Task: estimate the PBEsol result for MgSc₂In in P4/mmm.
Answer: minimum optical phonon frequency ω_min at the Γ point (imaginary modes negative) 136.9 cm⁻¹

Q: What does r2SCAN+D3(BJ) give for ordered LuI₀.₅Cl₀.₅Br₂ in P1?
A: The minimum optical phonon frequency ω_min at the Γ point (imaginary modes negative) is 42.17 cm⁻¹.